compound	symmetry	functional	net magnetic moment μ [μB per atom]
LaMoN3	P4mm	r²SCAN+D4	0.0
InTeI	R-3m	rev-vdW-DF2	0.0
GdAuCd	P-62m	r²SCAN	2.5
Gd3Au3Bi4	I-43d	r²SCAN+rVV10	0.0
FeCoSi	Pnma	r²SCAN	1.1
F5NRe	P-1	r²SCAN+rVV10	0.0
Os3SiV4	Im-3m	r²SCAN	0.6
copper disulphide	P-421m	r²SCAN+rVV10	0.0
CsPSn	P63mc	optB86b-vdW	0.0
cubic cobalt zirconium hexafluoride	-	GGA-PBE	0.0
AlCMg2Sb	P4/mmm	r²SCAN	0.0
BrCl3Cu3Li	R3m	r²SCAN+rVV10	0.0